Simulation summary

Within r²SCAN with spin–orbit coupling, Hg₇O₃Cl₂ [#57] is found to have a spin splitting of the valence band of 0.00 meV, an α (VB spin splitting) of 0.00 eV Å, a conduction-band spin splitting Δc of 0.00 meV and a conduction-band spin-splitting coefficient α of 0.00 eV Å.
BaPdAsO₆ [#149] was studied in r2SCAN, where its ρλ along the worst axis equals 237 ×10⁻¹⁶ Ω m² and its transport spin polarisation equals -98 %.
Ba₂In₄GaGe₃ [#115] was studied in r2SCAN, where its volume per atom equals 27.1 Å^3/atom.
Within r2SCAN, HfZrNiP [#11] is found to have an unscreened Drude plasma frequency ħω_p of 3.00 eV, a lowest principal unscreened plasma frequency of 1.87 eV, a first (lowest) plasmon energy of 18.85 eV, a solar energy absorption of an opaque layer of 49 %, a light transmittance τv of a 10 nm layer of 33 % and an energy width ΔE of the hyperbolic window of 0.00 eV.